DFT results

crystal; system; theory; remark; result
unsupported 8-cation-layer Hf₀.₅Zr₀.₅O₂ (100) slab cleaved from the tetragonal P42/nmc phase; indexed using lattice parameters 3.6, 3.6 and 5.2 Å, Hf planes alternating with Zr planes, 3 exchange(s) of type O → 2 F per 37 Å² on each of the two surfaces; one-shot HSE06 on r2SCAN+rVV10 orbitals and geometries; "this method missed its lab check; it may have no barrier to the lower form; only metastable; the k-mesh can miss a band edge"; "ionisation energy (from the bulk band edge, face with the higher vacuum level) 10.65 eV; ionisation energy (from the bulk band edge, face with the lower vacuum level) 10.00 eV"
unsupported 6-cation-layer HfO₂ (010) slab cleaved from the monoclinic P21/c phase; per face and per 26 Å² cell: 1 O exchanged, each for 2 Cl; r2SCAN+rVV10; "not checked against measurements; the k-mesh can miss a band edge"; "ionisation energy (mean of both faces) 8.28 eV; electron affinity (mean of both faces) 3.95 eV; calculated band gap (counting any surface states) 4.33 eV"